- ErPuI$_{6}$ (space group R$\bar{3}$): r2SCAN+rVV10 shifted to the HSE06 gap long-wavelength limit of the optical refractive index n$_{∞}$ 2.08, electronic dielectric constant 4.31, refractive index n (λ = 589 nm) 2.16, double refraction at long wavelengths 0.012, birefringence at 589 nm 0.021, absorption threshold for vertical transitions at α = 1 μm⁻¹ 2.81 eV
- (NH$_{4}$)$_{2}$Mn(SO$_{4}$)F$_{3}$ (space group P2$_{1}$/c): r2SCAN+U+rVV10 shifted to the HSE06 gap long-wavelength limit of the optical refractive index n$_{∞}$ 1.54, electronic dielectric constant 2.37, refractive index n (λ = 589 nm) 1.56, double refraction at long wavelengths 0.056, birefringence at 589 nm 0.059, reciprocal dispersive power 52
- Bi4Te2O9Br2 (space group P4mm): r2SCAN+rVV10 shifted to the HSE06 gap long-wavelength limit of the optical refractive index n$_{∞}$ 2.39, electronic dielectric constant 5.72, refractive index n (λ = 589 nm) 2.49, double refraction at long wavelengths 0.175, birefringence at 589 nm 0.203, reciprocal dispersive power 19
- Li$_{2}$AgOsCl$_{8}$ (space group P$\bar{1}$): r2SCAN+rVV10 shifted to the HSE06 gap long-wavelength limit of the optical refractive index n$_{∞}$ 2.91, electronic dielectric constant 8.45, refractive index n (λ = 589 nm) 1.98, double refraction at long wavelengths 1.559, birefringence at 589 nm 0.954, absorption threshold for vertical transitions at α = 1 μm⁻¹ 0.81 eV
- GaSeBr$_{7}$ (space group Pc): r2SCAN+rVV10 shifted to the HSE06 gap long-wavelength limit of the optical refractive index n$_{∞}$ 2.15, electronic dielectric constant 4.61, refractive index n (λ = 589 nm) 2.32, double refraction at long wavelengths 0.112, birefringence at 589 nm 0.139, reciprocal dispersive power 7.5
- Tl$_{4}$PaS$_{4}$ (space group C2/m): r2SCAN+rVV10 shifted to the HSE06 gap long-wavelength limit of the optical refractive index n$_{∞}$ 2.72, electronic dielectric constant 7.41, refractive index n (λ = 589 nm) 2.78, double refraction at long wavelengths 0.009, birefringence at 589 nm 0.111, absorption threshold for vertical transitions at α = 1 μm⁻¹ 1.60 eV
- Na$_{3}$Y(CO$_{3}$)$_{3}$ (space group Ama2): r2SCAN shifted to the HSE06 gap long-wavelength limit of the optical refractive index n$_{∞}$ 1.59, electronic dielectric constant 2.53, refractive index n (λ = 589 nm) 1.61, double refraction at long wavelengths 0.061, birefringence at 589 nm 0.064, reciprocal dispersive power 60
- Sr$_{3}$(SeO$_{3}$)$_{2}$I$_{2}$ (space group C2): r2SCAN shifted to the HSE06 gap long-wavelength limit of the optical refractive index n$_{∞}$ 1.87, electronic dielectric constant 3.49, refractive index n (λ = 589 nm) 1.91, double refraction at long wavelengths 0.083, birefringence at 589 nm 0.088, reciprocal dispersive power 32
- SmMnO3 (space group Pnma): r2SCAN+U shifted to the HSE06 gap long-wavelength limit of the optical refractive index n$_{∞}$ 2.27, electronic dielectric constant 5.16, refractive index n (λ = 589 nm) 2.45, double refraction at long wavelengths 0.120, birefringence at 589 nm 0.213, absorption threshold for vertical transitions at α = 1 μm⁻¹ 2.59 eV
- strontium iron tungstate (space group P$\bar{1}$): r2SCAN+U shifted to the HSE06 gap long-wavelength limit of the optical refractive index n$_{∞}$ 2.23, electronic dielectric constant 4.95, refractive index n (λ = 589 nm) 2.51, double refraction at long wavelengths 0.054, birefringence at 589 nm 0.217, absorption threshold for vertical transitions at α = 1 μm⁻¹ 2.21 eV
- lithium zirconium chloride (space group P$\bar{3}$1c): r2SCAN+rVV10 shifted to the HSE06 gap long-wavelength limit of the optical refractive index n$_{∞}$ 1.85, electronic dielectric constant 3.41, refractive index n (λ = 589 nm) 1.89, double refraction at long wavelengths 0.028, birefringence at 589 nm 0.030, reciprocal dispersive power 27
- Sr$_{2}$MnNbO$_{6}$ (space group I4/m): r2SCAN+U shifted to the HSE06 gap long-wavelength limit of the optical refractive index n$_{∞}$ 2.17, electronic dielectric constant 4.72, refractive index n (λ = 589 nm) 2.31, double refraction at long wavelengths 0.014, birefringence at 589 nm 0.112, absorption threshold for vertical transitions at α = 1 μm⁻¹ 2.37 eV
- Sr$_{2}$AgCuS$_{2}$F$_{2}$ (space group P$\bar{4}$m2): r2SCAN shifted to the HSE06 gap long-wavelength limit of the optical refractive index n$_{∞}$ 2.19, electronic dielectric constant 4.78, refractive index n (λ = 589 nm) 2.30, double refraction at long wavelengths 0.054, birefringence at 589 nm 0.090, absorption threshold for vertical transitions at α = 1 μm⁻¹ 2.52 eV
- Ba$_{2}$TeSe$_{2}$ (space group I4/mmm): r2SCAN+rVV10 shifted to the HSE06 gap long-wavelength limit of the optical refractive index n$_{∞}$ 2.64, electronic dielectric constant 6.95, refractive index n (λ = 589 nm) 2.98, double refraction at long wavelengths 0.859, birefringence at 589 nm 1.337, absorption threshold for vertical transitions at α = 1 μm⁻¹ 2.54 eV
- C$_{10}$H$_{8}$ClN$_{3}$O$_{2}$ (space group P$\bar{1}$): r2SCAN+rVV10 shifted to the HSE06 gap long-wavelength limit of the optical refractive index n$_{∞}$ 1.91, electronic dielectric constant 3.63, refractive index n (λ = 589 nm) 2.14, double refraction at long wavelengths 0.784, birefringence at 589 nm 1.264, absorption threshold for vertical transitions at α = 1 μm⁻¹ 2.66 eV
- PbNiIO$_{6}$ (space group P312): r2SCAN shifted to the HSE06 gap long-wavelength limit of the optical refractive index n$_{∞}$ 2.33, electronic dielectric constant 5.45, refractive index n (λ = 589 nm) 2.61, double refraction at long wavelengths 0.198, birefringence at 589 nm 0.790, absorption threshold for vertical transitions at α = 1 μm⁻¹ 1.74 eV